PBEsol predicts that Mg3Zr2TiN6 in C2/m has a ΔEf of -1.46 eV atom⁻¹.

HSE06 predicts that Fe3Ga in Immm (-1% uniaxial strain along [010]) has a DOS near EF (about ±0.2 eV) of 0.349 states/eV per atom, a near-EF spin polarization of -34.64 %, a largest local spin magnetic moment μ_spin of 3.131 Bohr magnetons, a strain energy per atom of 0.450 meV atom⁻¹ and a longitudinal stress in uniaxial tension (+) or compression (−) of -1.327 GPa. When unstrained Fe3Ga (Fm-3m) is measured, the ordered moment is 2.18 μB (for Fe, 298 K, site D).

r²SCAN0 gives Al5As3Sb2 in Imm2 (+3% biaxial strain in the (001) plane) a computed lowest direct bandgap of 2.326 eV.

MACE-MPA-0 (machine-learned potential) predicts that VNi8 in I4/mmm (remark: without LO-TO splitting) has a highest-frequency Γ mode without LO–TO splitting of 259 cm-1.

GFN1-xTB (tight binding) gives Ga3BP4 in P-4m2 a lowest optical phonon frequency at Γ (imaginary shown as negative) of 73.84 cm-1.

N12 gives GaAlBNAs2 in Cm a cell volume per atom of 15.5 A^3/atom.

rVV10 predicts that SnTi2Te6 in P-31m (remark: without LO-TO splitting) has a highest-frequency Γ mode without LO–TO splitting of 224 cm-1.

PBEsol predicts that VAsP in C2/m has a cell volume per atom of 14.6 A^3/atom.

r2SCAN gives Ta3W in P2/m a room-temperature resistivity of 13.0 uOhm cm.

HSE06 gives InGa4PAs4 in R3m (at 3 GPa) a relative volume change of -3.816 %.

WC predicts that NiAl2 in I4/mcm has a DOS near EF (about ±0.2 eV) of 0.404 states/eV per atom.

HSE06+D3(BJ) predicts that Sn3GeS2Se6 in P3m1 has a cell volume per atom of 23.1 A^3/atom.

MN15 gives TiCoCuSn in F-43m a computed lowest direct bandgap of 2.761 eV.

PET-OMat-S (machine-learned potential) gives CuAl2-type CuIn2 in I4/mcm (remark: without LO-TO splitting) a highest-frequency Γ mode without LO–TO splitting of 160 cm-1.

r2SCAN predicts that Ca2LaNbO6 in C2/m has a hole effective mass (harmonic mean over directions) of 2.251 m_e and a highest zone-center phonon frequency of the computed cell of 753.6 cm-1.

optB86b-vdW predicts that La2PtCuP2 in P-6m2 has a ΔEf of -1.21 eV atom⁻¹.

r²SCAN-L predicts that Au2In2SnSb in R3m has a computed band gap of 0.00 eV.

PET-OMat-S (machine-learned potential) predicts that LaIr in R-3m (on the lattice of LaCo) has a lowest optical phonon frequency at Γ (imaginary shown as negative) of 74.41 cm-1.

r2SCAN predicts that SrLaAu2P2 in P-3m1 (-1.2% uniaxial strain along [11-20]) has a computed band gap of 0.00 eV.

PBE0 gives BeNa2I3Br in Cm (on the lattice of BeAg2I3Br) a computed band gap of 5.53 eV.

DD-r²SCANH gives MgZnSi2Sb3P in P1 (+1.6% uniaxial strain along [001]) a computed band gap of 1.29 eV.

PBEsol+DMFT gives Cd2Mn5Te7 in R3m (on the lattice of Cd2Zn5Te7) a largest long-lived d-shell local moment in the paramagnetic state of 4.776 Bohr magnetons and a maximum short-time (τ = 0) d-shell moment of 4.800 Bohr magnetons.

HSE06 predicts that CaAg3B in P-6m2 has a DOS near EF (about ±0.2 eV) of 0.242 states/eV per atom.

r2SCAN predicts that LuCuO2 in P63/mmc (on the lattice of YCuO2) has a computed lowest direct bandgap of 2.740 eV.

HSEsol predicts that La2CaSnO6 in R-3 has a computed lowest direct bandgap of 6.015 eV.

r2SCAN gives CaMgPH in R-3m a cell volume per atom of 18.5 A^3/atom.

r2SCAN predicts that InGaAl2N4 in Amm2 (-0.5% biaxial strain in the (001) plane) has a longest In–X distance (X = first-shell neighbor) of 2.112 Å and a strain component in the direction normal to (001) of 0.564 %.

PBEsol gives Ba4ZnCdAs4 in Cm a K0 of 40 GPa.

PET-OMat-S (machine-learned potential) gives Ni2CuAl3 in Cmmm (at 10 GPa) a lowest optical phonon frequency at Γ (imaginary shown as negative) of 86.86 cm-1.

SevenNet-0 (machine-learned potential) gives Ta2V3 in Fmmm (at 8 GPa) (remark: without LO-TO splitting) a highest-frequency Γ mode without LO–TO splitting of 286 cm-1.

r2SCAN predicts that Tl2HSeBr in P21/m has a relative permittivity εr (electronic contribution, averaged over directions) of 6.019 and a mean long-wavelength refractive index of 2.453.

r2SCAN predicts that InAl3As2Sb2 in R3m has a lowest optical phonon frequency at Γ (imaginary shown as negative) of 40.96 cm-1.